Simulation summary

LAK with a full core hole on r²SCAN geometries gives an O atom (neighbours In at 2.15 Å (which has 6 O), In at 2.15 Å (5 O), In at 2.22 Å (6 O), In at 2.60 Å (5 O)) in non-crystalline In<sub>2</sub>O<sub>3</sub> (undefected host, quenched structure no. 1, broadening width 1 eV, energies corrected to reproduce the experimental peak in ZnO) (remark: such values missed their lab check; a learned potential made the glass) an O K-edge absorption threshold (taken at a cross-section of 0.25 Mb) of 531.21 eV, an O K-edge XAS centroid (528–548 eV) of 537.78 eV, an O K-edge NEXAFS peak position (1st of 3) of 532.8 eV, an E<sub>peak</sub> (O K-edge XAS, 2nd of 3 peaks) of 536.9 eV and a hν at O K-edge XAS peak 3 of 3 of 539.5 eV.

LAK with a full core hole on r²SCAN geometries gives an O atom (of a hydroxyl; neighbours Ga at 1.87 Å (which has 4 O), In at 2.21 Å (6 O); H at 0.991 Å; 0.99 Å from the defect) at interstitial H (charge +1; as a hydroxyl; nearest metals Ga at 2.4 Å, Ga at 2.5 Å, In at 2.5 Å, In at 2.6 Å and Zn at 3.3 Å) in non-crystalline InGaZnO<sub>4</sub> (broadening = 1 eV, energy calibrated to expt. ZnO peak) (remark: such values missed their lab check; a learned potential made the glass) an O K-edge absorption threshold (taken at a cross-section of 0.25 Mb) of 533.60 eV, an O K-edge XAS centroid (528–548 eV) of 539.51 eV, an O K-edge NEXAFS peak position (1st of 2) of 536.6 eV and an E<sub>peak</sub> (O K-edge XAS, 2nd of 2 peaks) of 539.1 eV.

r²SCAN with half a core hole gives an O atom (neighbours Zn at 2.01 Å (which has 4 O), In at 2.11 Å (5 O), In at 2.17 Å (7 O), In at 2.30 Å (6 O); 2.51 Å from the defect) at an O vacancy (charge +2; the missing O was bonded to 2 In and 1 Zn; nearest metals Zn at 2.0 Å, In at 2.4 Å, In at 2.5 Å, In at 3.4 Å and In at 3.5 Å) in a-InGaZnO (In:Ga:Zn = 5:1:3) (broadening = 1 eV, energy calibrated to expt. ZnO peak) (remark: such values missed their lab check; a learned potential made the glass) an O K-edge absorption threshold (taken at a cross-section of 0.25 Mb) of 531.38 eV, an O K-edge XAS centroid (528–548 eV) of 538.28 eV, an O K-edge NEXAFS peak position (1st of 3) of 534.0 eV, an E<sub>peak</sub> (O K-edge XAS, 2nd of 3 peaks) of 539.1 eV and a hν at O K-edge XAS peak 3 of 3 of 545.0 eV.

LAK with a full core hole on r²SCAN geometries gives an O atom (neighbours In at 2.13 Å (which has 7 O), In at 2.14 Å (5 O), In at 2.16 Å (6 O), In at 2.32 Å (6 O)) in amorphous In-Ga oxide (In:Ga = 3:1) (defect-free, quenched sample 1, 1 eV broadening, energy scale calibrated to ZnO's measured peak) (remark: such values missed their lab check; a learned potential made the glass) an O K-edge absorption threshold (taken at a cross-section of 0.25 Mb) of 531.77 eV, an O K-edge XAS centroid (528–548 eV) of 538.29 eV, an O K-edge NEXAFS peak position (1st of 3) of 533.6 eV, an E<sub>peak</sub> (O K-edge XAS, 2nd of 3 peaks) of 536.0 eV and a hν at O K-edge XAS peak 3 of 3 of 537.7 eV.

r²SCAN with half a core hole predicts that an O atom (neighbours Ga at 1.88 Å (which has 5 O), In at 2.10 Å (5 O), In at 2.18 Å (6 O)) in a-InGaZnO (In:Ga:Zn = 1:3:2) (undefected host, quenched structure no. 3, broadening width 1 eV, energies corrected to reproduce the experimental peak in ZnO) (remark: such values missed their lab check; a learned potential made the glass) has an O K-edge absorption threshold (taken at a cross-section of 0.25 Mb) of 531.68 eV, an O K-edge XAS centroid (528–548 eV) of 538.63 eV, an O K-edge NEXAFS peak position (1st of 4) of 533.4 eV, an E<sub>peak</sub> (O K-edge XAS, 2nd of 4 peaks) of 535.0 eV, a hν at O K-edge XAS peak 3 of 4 of 537.8 eV and an O K-edge NEXAFS peak position (4th of 4) of 540.3 eV.

r²SCAN with a full core hole gives an O atom (neighbours Ga at 1.87 Å (which has 4 O), In at 2.04 Å (5 O), In at 2.19 Å (6 O)) in a-InGaZnO (In:Ga:Zn = 4:2:3) (undefected host, quenched structure no. 1, broadening width 1 eV, energies corrected to reproduce the experimental peak in ZnO) (remark: such values missed their lab check; a learned potential made the glass) an O K-edge absorption threshold (taken at a cross-section of 0.25 Mb) of 532.12 eV, an O K-edge XAS centroid (528–548 eV) of 538.48 eV, an O K-edge NEXAFS peak position (1st of 2) of 534.3 eV and an E<sub>peak</sub> (O K-edge XAS, 2nd of 2 peaks) of 537.1 eV.

r²SCAN with a full core hole gives an O atom (neighbours Ga at 1.84 Å (which has 4 O), Ga at 1.86 Å (4 O), Ga at 2.03 Å (5 O)) in non-crystalline Ga<sub>2</sub>O<sub>3</sub> (undefected host, quenched structure no. 1, broadening width 1 eV, energies corrected to reproduce the experimental peak in ZnO) (remark: such values missed their lab check; a learned potential made the glass) an O K-edge absorption threshold (taken at a cross-section of 0.25 Mb) of 532.76 eV, an O K-edge XAS centroid (528–548 eV) of 538.89 eV, an O K-edge NEXAFS peak position (1st of 3) of 534.2 eV, an E<sub>peak</sub> (O K-edge XAS, 2nd of 3 peaks) of 540.0 eV and a hν at O K-edge XAS peak 3 of 3 of 545.9 eV.

LAK with a full core hole on r²SCAN geometries gives an O atom (neighbours In at 2.02 Å (which has 5 O), In at 2.04 Å (5 O), In at 2.15 Å (4 O); 3.19 Å from the defect) at an O vacancy (charge 0; the missing O was bonded to 2 In and 1 Ga; nearest metals In at 1.7 Å, In at 1.8 Å, Ga at 2.2 Å, In at 3.6 Å and Zn at 3.8 Å) in a-InGaZnO (In:Ga:Zn = 10:1:1) (broadening = 1 eV, energy calibrated to expt. ZnO peak) (remark: such values missed their lab check; a learned potential made the glass; it may ionize in a larger cell) an O K-edge absorption threshold (taken at a cross-section of 0.25 Mb) of 531.22 eV, an O K-edge XAS centroid (528–548 eV) of 538.44 eV, an O K-edge NEXAFS peak position (1st of 4) of 533.6 eV, an E<sub>peak</sub> (O K-edge XAS, 2nd of 4 peaks) of 538.0 eV, a hν at O K-edge XAS peak 3 of 4 of 539.8 eV and an O K-edge NEXAFS peak position (4th of 4) of 546.1 eV.

r²SCAN with a full core hole gives an O atom (neighbours Ga at 1.91 Å (which has 4 O), In at 2.14 Å (5 O), In at 2.14 Å (5 O); 2.58 Å from the defect) at an O vacancy (charge +2; the missing O was bonded to 3 In; nearest metals In at 2.1 Å, In at 2.2 Å, In at 2.6 Å, In at 2.7 Å and Zn at 3.6 Å) in a-InGaZnO (In:Ga:Zn = 3:1:2) (broadening = 1 eV, energy calibrated to expt. ZnO peak) (remark: such values missed their lab check; a learned potential made the glass) an O K-edge absorption threshold (taken at a cross-section of 0.25 Mb) of 531.90 eV, an O K-edge XAS centroid (528–548 eV) of 538.26 eV, an O K-edge NEXAFS peak position (1st of 3) of 533.7 eV, an E<sub>peak</sub> (O K-edge XAS, 2nd of 3 peaks) of 536.6 eV and a hν at O K-edge XAS peak 3 of 3 of 541.6 eV.

LAK with a full core hole on r²SCAN geometries predicts that the mean spectrum of 32 random O atoms in a-InGaZnO (In:Ga:Zn = 1:1:4) (non-defective, convolved with a 1 eV broadening function, energies calibrated using the peak observed for ZnO) (remark: such values missed their lab check; a learned potential made the glass) has an O K-edge absorption threshold (taken at a cross-section of 0.25 Mb) of 531.96 eV, an O K-edge XAS centroid (528–548 eV) of 538.51 eV and an O K-edge absorption peak energy (single peak) of 534.8 eV.

r²SCAN with half a core hole gives an O atom (neighbours Zn at 1.95 Å (which has 5 O), Zn at 1.98 Å (4 O), Zn at 2.07 Å (5 O), In at 2.24 Å (6 O)) in amorphous In-Zn oxide (In:Zn = 1:1) (defect-free, quenched sample 2, 1 eV broadening, energy scale calibrated to ZnO's measured peak) (remark: such values missed their lab check; a learned potential made the glass) an O K-edge absorption threshold (taken at a cross-section of 0.25 Mb) of 531.92 eV, an O K-edge XAS centroid (528–548 eV) of 538.58 eV, an O K-edge NEXAFS peak position (1st of 2) of 534.3 eV and an E<sub>peak</sub> (O K-edge XAS, 2nd of 2 peaks) of 536.9 eV.

r²SCAN with a full core hole predicts that an O atom (neighbours Zn at 1.95 Å (which has 4 O), Zn at 1.98 Å (4 O), In at 2.08 Å (6 O), In at 2.08 Å (6 O)) in indium zinc oxide (amorphous, 1 In per 3 Zn) (undefected host, quenched structure no. 3, broadening width 1 eV, energies corrected to reproduce the experimental peak in ZnO) (remark: such values missed their lab check; a learned potential made the glass) has an O K-edge absorption threshold (taken at a cross-section of 0.25 Mb) of 532.18 eV, an O K-edge XAS centroid (528–548 eV) of 538.78 eV and an O K-edge absorption peak energy (single peak) of 537.9 eV.

r²SCAN with half a core hole gives an O atom (neighbours Ga at 1.80 Å (which has 4 O), Zn at 1.87 Å (4 O), In at 2.14 Å (6 O)) in a-InGaZnO (In:Ga:Zn = 1:1:2) (undefected host, quenched structure no. 4, broadening width 1 eV, energies corrected to reproduce the experimental peak in ZnO) (remark: such values missed their lab check; a learned potential made the glass) an O K-edge absorption threshold (taken at a cross-section of 0.25 Mb) of 532.35 eV, an O K-edge XAS centroid (528–548 eV) of 538.93 eV, an O K-edge NEXAFS peak position (1st of 3) of 535.2 eV, an E<sub>peak</sub> (O K-edge XAS, 2nd of 3 peaks) of 539.5 eV and a hν at O K-edge XAS peak 3 of 3 of 543.0 eV.

r²SCAN with a full core hole predicts that an O atom (neighbours Zn at 1.88 Å (which has 4 O), Zn at 1.89 Å (4 O), In at 2.09 Å (6 O)) in amorphous In-Ga-Zn oxide (In:Ga:Zn = 2:1:1) (defect-free, quenched sample 3, 1 eV broadening, energy scale calibrated to ZnO's measured peak) (remark: such values missed their lab check; a learned potential made the glass) has an O K-edge absorption threshold (taken at a cross-section of 0.25 Mb) of 531.85 eV, an O K-edge XAS centroid (528–548 eV) of 538.31 eV, an O K-edge NEXAFS peak position (1st of 2) of 534.4 eV and an E<sub>peak</sub> (O K-edge XAS, 2nd of 2 peaks) of 537.5 eV.